Simulation summary

Task: estimate the PBEsol result for a (110)-oriented surface of Fe-Ni-Al compound Fe<sub>4</sub>NiAl<sub>5</sub> (space group P4/mmm) (slab thickness = 8.1 Å).
Answer: work function 4.7 eV

Q: What does r²SCAN give for a (111)-oriented surface of Ti-In compound Ti<sub>3</sub>In (space group Pm-3m) (slab thickness = 7.1 Å)?
A: The work function is 4.3 eV.

Q: What does r²SCAN give for the (100) surface of MnPd4Cu4 (space group I4/mmm) (7.9 Å film)?
A: The work function is 4.7 eV.

Q: What does r²SCAN give for a (11-20)-oriented surface of Sc<sub>2</sub>AsS (space group R-3m) (slab thickness = 5.6 Å)?
A: The work function is 3.6 eV.

Q: What does r²SCAN give for a (100)-oriented surface of LaRuNiAs<sub>2</sub> (lanthanum ruthenium nickel arsenide) (space group P4/nmm) (slab thickness = 8.5 Å)?
A: The work function is 4.0 eV.

Q: What does r²SCAN give for a (11-20)-oriented surface of Mn-Fe-Co compound Mn<sub>3</sub>Fe<sub>2</sub>Co<sub>2</sub> (space group R3m) (slab thickness = 4.8 Å) (remark: doubtful)?
A: The work function is 4.0 eV.

Task: estimate the r²SCAN+SOC result for a (11-20)-oriented surface of Nb<sub>2</sub>CuC (niobium copper carbide) (space group P6<sub>3</sub>/mmc) (slab thickness = 6.2 Å).
Answer: work function 3.3 eV

Q: What does HSE06 give for a (110)-oriented surface of Mg-Ru-Ni-Al compound MgRuNiAl (space group F-43m) (slab thickness = 16.8 Å)?
A: The work function is 4.4 eV.

Task: estimate the HISS result for the (010) surface of Pd5CuGa6 (space group Cmmm) (6.5 Å film).
Answer: work function 4.8 eV

Task: estimate the vdW-DF3-opt2 result for the (001) surface of Ti3CuAl2 (space group P2/m) (13.7 Å film).
Answer: work function 4.4 eV

Task: estimate the PBEsol result for a (11-20)-oriented surface of La-Au-Ag-Ga compound LaAu<sub>4</sub>AgGa<sub>2</sub> (space group R-3m) (slab thickness = 4.4 Å).
Answer: work function 4.2 eV

Q: What does r²SCAN give for a (100)-oriented surface of SrCd<sub>2</sub>Ge<sub>2</sub> (strontium cadmium germanide) (space group I4/mmm) (slab thickness = 8.9 Å)?
A: The work function is 3.4 eV.

Q: What does PBEsol give for the (100) surface of Mn3Co (space group I4/mmm) (5.2 Å film) (remark: doubtful)?
A: The work function is 4.6 eV.

Q: What does PBEsol give for the (100) surface of Pt4ZnAl3 (space group I4/mmm) (10.0 Å film)?
A: The work function is 5.0 eV.

Q: What does PBEsol give for a (110)-oriented surface of Fe-Co-Ni compound FeCo<sub>2</sub>Ni<sub>2</sub> (space group I4mm) (slab thickness = 5.2 Å)?
A: The work function is 4.9 eV.

Q: What does r²SCAN give for a (100)-oriented surface of Ir-Pt compound Ir<sub>3</sub>Pt (space group I4/mmm) (slab thickness = 7.7 Å)?
A: The work function is 5.7 eV.

Q: What does LDA give for the (100) surface of YIrSi3 (space group I4mm) (6.2 Å film)?
A: The work function is 4.4 eV.

Task: estimate the LDA result for a (11-20)-oriented surface of Y<sub>2</sub>Ga<sub>2</sub>Se (yttrium gallium selenide) (space group R-3m) (slab thickness = 6.1 Å).
Answer: work function 4.0 eV

Task: estimate the HSE06 result for the (11-20) surface of FeCo3 (space group R-3m) (3.7 Å film) (remark: doubtful).
Answer: work function 4.1 eV

Q: What does HISS give for the (10-11) surface of Mg4Au2In (space group R-3m) (11.9 Å film)?
A: The work function is 3.8 eV.

Task: estimate the vdW-DF-cx result for a (001)-oriented surface of ScTiSi (scandium titanium silicide) (space group P4/nmm) (slab thickness = 14.3 Å).
Answer: work function 2.6 eV

Task: estimate the optPBE-vdW result for a (110)-oriented surface of Mn-Ni-Al compound MnNi<sub>2</sub>Al<sub>3</sub> (space group P4/mmm) (slab thickness = 5.9 Å).
Answer: work function 4.8 eV

Task: estimate the BEEF-vdW result for the (10-10) surface of URuGa (space group P-62m) (17.4 Å film) (remark: doubtful).
Answer: work function 3.6 eV

Q: What does HSE06 give for the (110) surface of La3ScZn4 (space group P4/mmm) (4.9 Å film)?
A: The work function is 3.0 eV.

Task: estimate the PBEsol result for the (11-20) surface of Ag5Al3 (space group R3m) (4.4 Å film) (remark: doubtful: this method may have relaxed the cell to another structure than the given one).
Answer: work function 4.4 eV

Task: estimate the TASK result for the (001) surface of TeSe (space group P212121) (11.0 Å film) (remark: doubtful).
Answer: work function 4.8 eV

Task: estimate the HISS result for the (001) surface of Rh8Co (space group I4/mmm) (7.5 Å film) (remark: not the ground state; doubtful).
Answer: work function 4.3 eV

Task: estimate the r²SCAN+D3(BJ) result for a 2D sheet of Eu<sub>3</sub>Bi<sub>2</sub>S<sub>4</sub>F<sub>4</sub> (space group I4/mmm) (1-layer).
Answer: work function 3.1 eV

Q: What does PBEsol give for a (001)-oriented surface of La-Pd-Sn compound La<sub>8</sub>PdSn<sub>2</sub> (space group C2/m) (slab thickness = 12.9 Å)?
A: The work function is 3.0 eV.

Q: What does r²SCAN+rVV10 give for a 2D sheet of MnCoNiSe<sub>3</sub> (manganese cobalt nickel selenide) (space group P2<sub>1</sub>/m) (N = 2 layers) (remark: doubtful)?
A: The work function is 5.2 eV.

Q: What does r²SCAN+SOC give for a (110)-oriented surface of Au-Cu compound AuCu<sub>4</sub> (space group I4/m) (slab thickness = 8.3 Å)?
A: The work function is 4.4 eV.

Task: estimate the TASK result for the Bi<sub>Sb</sub> defect in a sheet of SbSe<sub>2</sub> (substituted fraction x = 1/12).
Answer: work function 5.3 eV